We ran r2SCAN on Y10Sn4C3 (yttrium tin carbide) (I4/mmm) and found that its E_form is -0.8 eV per atom.